{"formula": "amorphous phase of InGaZnO4 (3 K/ps quench)", "case": "Zn atom (bonded to 5 O; 2.48 Å from the defect) at interstitial H (charge +1; as a hydroxyl; nearest metals Zn at 2.5 Å, Zn at 2.6 Å, In at 2.7 Å, Zn at 2.9 Å and Zn at 3.0 Å)", "xc": "HSE06 on r²SCAN geometries", "remark": "such values missed their lab check; a learned potential made the glass", "⁶⁷Zn quadrupole coupling constant (C_Q) [MHz]": -13.5}